DFT results

At the r2SCAN level, Ti4GaGe3Sb3Te (P-4m2) shows a volume of 19.5 Å³/atom.
According to r2SCAN, HoCoSn (Pnma, No. 62) (remark: 4f moments left out) has a magnetisation of 0.00 T, a size of the spin polarisation at Fermi level of 0.00 % and a lead of parallel spins over the best other order of -62 meV per magnetic atom.
At the r2SCAN level, SrCaY2Sc4Ga2Si2S4 (P21/m, No. 11) shows a formation energy of -1.57 eV/atom.
At the r2SCAN level, Li2Si4O9 (P21/c) shows a volume of 12.2 Å³/atom.